First-principles data

Formula & Theory & Remark & Density [g/cm³] & Young's modulus [GPa] & Mean coordination of the cations & Mean bond length [Å] & Formation energy [eV/atom] \\
\hline
Si–Ba–O–N glass (26.1 at.% Si, 16 at.% Ba, 37 at.% O and 20.8 at.% N) & r2SCAN+rVV10 & a learned potential made the glass & 4.064 & 71.2 & 5.26 & 2.303 & -2.43 \\
amorphous La31Hf28Al27Ti14 oxide & r2SCAN+rVV10 & a learned potential made the glass & 6.125 & 104 & 5.87 & 2.168 & -3.58 \\